Formula  Symmetry  System  Theory  Remark  Formation energy [eV]
In5P3Sb2  C2  neutral In vacancy (site 3 of 3), 40-atom cell, from the pure elements  PET-OMat-S+D3(BJ) (machine-learned potential)  -  2.9
tin germanide SnGe₃  C2/m  neutral Sn vacancy defect (next to 4 Ge), 32-atom cell, Sn-rich  optB88-vdW  doubtful: it includes the strain energy of another functional's geometry  1.6
gallium sesquiselenide  I4₁md  neutral Se vacancy defect (3-fold site), 40-atom cell, Ga-rich  r²SCAN+rVV10  -  1.2
hafnium titanate  Pnc2  neutral antisite Hf on the Ti sublattice, 24-atom cell, from the pure elements  DFT (PBEsol)  -  -1.1
Zr-In compound Zr₃In  P6₃/mmc  neutral antisite Zr on the In sublattice (site 1 of 2), 32-atom cell, Zr-rich  DFT (PBEsol)  -  0.4
Ca1 La2 N1 Sb1  P4/mmm  neutral La vacancy defect, 30-atom cell, from the pure elements  DFT (PBEsol)  -  0.9
scandium nickel silicide ScNi₂Si  P6₃/mmc  neutral Sc vacancy defect, 32-atom cell, from the pure elements  MACE-MPA-0 (machine-learned potential)  -  3.8
Mo-Ni-Al compound Mo₂NiAl₉  P1  neutral Al vacancy defect (site 5 of 5), 36-atom cell, from the pure elements  HSE06 hybrid DFT  doubtful: it includes the strain energy of another functional's geometry  2.3
titanium iridium oxide TiIrO₄  Pmn2₁  neutral antisite Ir on the Ti sublattice, 48-atom cell, from the pure elements  r2SCAN meta-GGA  doubtful  7.1
Lu2Ir2O7  Fd-3m  neutral Lu-on-Ir antisite, 44-atom cell, from the pure elements  optPBE-vdW  doubtful: it includes the strain energy of another functional's geometry  -5.9
gold indium telluride AuInTe₂  Pbcn  neutral antisite Te on the Au sublattice, 32-atom cell, from the pure elements  r²SCAN+D3(BJ)  doubtful  0.6
discandium trisulfide  R3̄  neutral Sc vacancy defect (site 1 of 3), 30-atom cell, S-rich  DFT (PBEsol)  -  3.3